Simulation summary

formula	symmetry	method	total magnetic moment per atom [μB per atom]
IrNi<sub>2</sub>Sr	R-3m	r2SCAN meta-GGA	0.23
Fe<sub>2</sub>TlLiI<sub>8</sub>	C2/m	r2SCAN+U+rVV10	0.00
NiMg<sub>2</sub>I<sub>6</sub>	P-31m	r2SCAN+U+rVV10	0.00
MoTiFeO<sub>6</sub>	P4<sub>2</sub>nm	r2SCAN+U	0.00
InMnAg<sub>2</sub>S<sub>4</sub>	I-4	r2SCAN meta-GGA	0.50
Sr<sub>2</sub>CoSe<sub>2</sub>O<sub>6</sub>Cl<sub>2</sub>	P2<sub>1</sub>/c	r2SCAN+U	0.00
Au<sub>2</sub>CoZr<sub>5</sub>	Pbam	r2SCAN meta-GGA	0.00
AuFeBr<sub>4</sub>	P-42c	r2SCAN+U+rVV10	0.00
ThScI<sub>6</sub>	P-31m	r2SCAN+rVV10	0.00
YCrWO6	Pna21	r2SCAN+U	0.00
NbZnSr<sub>2</sub>O<sub>6</sub>	C2/m	r2SCAN meta-GGA	0.10
Al<sub>3</sub>CuRhCoHf<sub>3</sub>	P-6	r2SCAN meta-GGA	0.05
La9In3C2	P-3m1	r2SCAN meta-GGA	0.09
FeMn<sub>3</sub>Zr<sub>2</sub>	Ama2	r2SCAN meta-GGA	0.00
GdVO3	Pc	r2SCAN+U	0.00
FrAm2Cl8	C2/m	r2SCAN+rVV10	1.00
CoNiPd4	Cmmm	r2SCAN meta-GGA	0.71
Mn<sub>2</sub>La<sub>3</sub>Sb<sub>3</sub>O<sub>14</sub>	R-3m	r2SCAN+U	0.00
Ni<sub>14</sub>WTa	P4/mmm	r2SCAN meta-GGA	0.24
Ru<sub>4</sub>BiCa<sub>3</sub>O<sub>14</sub>	R-3m	r2SCAN meta-GGA	0.00
MnAlSiO5	Pnnm	r2SCAN+U	0.00
Y2ScZrO	P4/mmm	r2SCAN meta-GGA	0.00
Co<sub>2</sub>TaMg	Fm-3m	r2SCAN meta-GGA	0.00
MnAg<sub>2</sub>Rb<sub>3</sub>Cl<sub>9</sub>	P-3m1	r2SCAN+U+rVV10	0.00
Ta5Co4P4	I4/m	r2SCAN meta-GGA	0.00
UHgCl<sub>4</sub>	C2/c	r2SCAN+rVV10	0.33
ZrTiAgAu	P4mm	r2SCAN meta-GGA	0.00
ZrMg<sub>5</sub>Sc<sub>2</sub>	I4/mmm	r2SCAN meta-GGA	0.12
Cr<sub>2</sub>CdK<sub>3</sub>Cl<sub>9</sub>	P-3m1	r2SCAN+U+rVV10	0.53
PuAgYS<sub>4</sub>	Imma	r2SCAN+rVV10	0.00
AlV<sub>6</sub>Ta	Amm2	r2SCAN meta-GGA	0.00
CuRhNi<sub>2</sub>	Cm	r2SCAN meta-GGA	0.52